First-principles data

formula, space group, system, method, surface energy [J/m²]
dititanium trioxide(0001) slab, R3̄c, 4.6 Å film, PBEsol+D3(BJ), 1.8